DFT results

Calculations on a C atom (bonded to 2 H and 2 C; one of 2 alike) of intact adsorbed BuSH on clean CoSi2(111) surface with Si–Co–Si trilayer termination (coverage 0.91 per nm²) with r²SCAN on r²SCAN+rVV10 geometries (remark: the hole is probably overscreened in this small cell) yield a C Bader charge (core-hole state, incl. hole charge) of -1.07 e and a Bader electrons gained by the adsorbate upon core-hole creation (overestimates the charge transfer) of 0.33.

Calculations on the aqueous cleavage of the Si-O bond of Si(OH)3-OH by HF with HCl (3 further explicit waters, etchant at 1 mol/L, its parts already together, associative path) with LC-ωPBE-D3(BJ)/SMD//B3LYP-D4 (remark: this method missed its lab check) yield a Gibbs free energy of the reactant complex relative to the separated reactants at 25 °C of 12.9 kJ/mol, a G_rel of the Si–F bond-forming, H-transfer transition state TS1 (25 °C, zero at separated reactants) of 61.0 kJ/mol, a ΔG for forming the first intermediate, an adduct, from the separate reactants at 25 °C of 35.1 kJ/mol, a Gibbs free energy of TS2 (2 H transfers) relative to the separated reactants at 25 °C of 42.4 kJ/mol, a G(INT2, adduct) − G(separated reactants) at 25 °C of 20.6 kJ/mol and a ΔG(INT3, adduct) vs. separated reactants at 25 °C of 18.8 kJ/mol.

With B2GP-PLYP-D3(BJ)//ωB97X-D3(BJ), we obtain for the SnF2Cl + Cl⁺ + 2e⁻ channel in the electron ionization of gas-phase SnF2Cl2 (remark: not checked against measurements) a minimum energy thermochemically required for the reaction at 0 K of 16.40 eV.

With r2SCAN, we obtain for cubic AlNi (Pm-3m) (in compression along [111], other stresses relaxed) (remark: past the first instability in r2SCAN) a change in volume when compressed to 24% strain of -15.7 %, a change in volume when compressed to 26% strain of -16.8 %, a change in volume when compressed to 28% strain of -17.9 % and a change in volume when compressed to 30% strain of -19.1 %.